DFT results

Task: estimate the r²SCAN result for cubic Ti₂MoPd [Fm3̄m].
Answer: mean Bader effective charge Q_B of Ti 1.29 e, mean Bader effective charge Q_B of Mo -0.96 e and mean Bader effective charge Q_B of Pd -1.62 e

Task: estimate the r2SCAN+U result for monoclinic nickel orthotellurate [P2₁/c].
Answer: elastic stiffness C44 91.8 GPa, elastic stiffness C55 89.9 GPa, elastic stiffness C66 84.2 GPa, elastic stiffness C15 2.9 GPa, elastic stiffness C25 9.2 GPa and elastic stiffness C35 -1.2 GPa

Task: estimate the r2SCAN+rVV10 result for trigonal Mo₃Te₄Se₂ [P3m1].
Answer: in-plane (ab) electron effective mass 0.46 m0

Q: What does r2SCAN+U give for trigonal MnScInF₆ [P312]?
A: The hole effective mass in the ab plane is 2.2 m0 and the hole mass parallel to the c-axis is 1.7 m0.

Q: What does r²SCAN give for CaTh(PO4)2 [P-1]?
A: The electron density-of-states effective mass is 17 m0, the N_c at room temperature is 1.7e+21 cm⁻³, the energy separation between the two lowest conduction bands is 0.00 eV, the m_h is 5.2 m0, the m_h* (DOS) is 9.7 m0 and the N_V (300 K) is 7.6e+20 cm⁻³.

Q: What does r²SCAN give for trigonal Zr₃C₂ [P3̄m1]?
A: The ⟨V_Bader⟩(Zr) is 16.2 Å3 and the ⟨V_Bader⟩(C) is 15.0 Å3.

Q: What does r²SCAN give for cubic Sr₂GaVO₆ [Fm3̄m]?
A: The mean Bader effective charge Q_B of Sr is 1.63 e, the mean Bader effective charge Q_B of Ga is 2.03 e, the mean Bader effective charge Q_B of V is 2.37 e and the mean Bader effective charge Q_B of O is -1.28 e.

Q: What does r²SCAN give for Pr6Fe13Hg [I4/mcm]?
A: The average volume per atom is 19.6 Å³ per atom.

Q: What does r2SCAN+U+rVV10 give for triclinic W₂OF₈ [P1]?
A: The electron density-of-states effective mass is 6.7 m0, the N_c at room temperature is 4.4e+20 cm⁻³, the separation between the lowest conduction band and the next one of the same spin is 0.02 eV, the m_h is 7.1 m0, the m_h* (DOS) is 11 m0 and the N_V (300 K) is 9.1e+20 cm⁻³.

Task: estimate the r2SCAN+U shifted to the HSE06 gap result for rhombohedral BaMn₂V₂O₈ [R3̄].
Answer: refractive index extrapolated to infinite wavelength 2.11, optical dielectric constant 4.44, refractive index n (λ = 589 nm) 2.20, optical birefringence (λ → ∞) 0.005, birefringence at a wavelength of 589 nm 0.014 and ν_d 16

Task: estimate the r²SCAN result for cubic LiYRuH₆ [F4̄3m].
Answer: average volume per atom 8.9 Å³ per atom

Q: What does r²SCAN give for monoclinic NaMn(SeO₄)₂ [C2/m]?
A: The m_h at 12° to [001] is 20 m0 and the hole effective mass along b is 35 m0.

Task: estimate the r²SCAN result for CoAl6 [Cmcm].
Answer: 3d-projected electron count per Co site in the occupied bands 8.1, E_F-referenced center of mass of the occupied Co 3d partial DOS -2.47 eV, 3p-projected electron count per Al site in the occupied bands 2.1 and E_F-referenced center of mass of the occupied Al 3p partial DOS -4.70 eV

Q: What does r2SCAN+U give for Ba3CoNb2O9 [P-3m1]?
A: The calculated lowest direct bandgap is 2.70 eV.

Task: estimate the r2SCAN+U result for rhombohedral In₂GaVO₆ [R3].
Answer: mean combined spin moment of each V atom and the polarization it induces 2 Bohr magnetons

Task: estimate the r2SCAN+U+rVV10 result for CsNaFe2I8 [P-3].
Answer: maximum spin moment within an atomic sphere 3.83 Bohr magnetons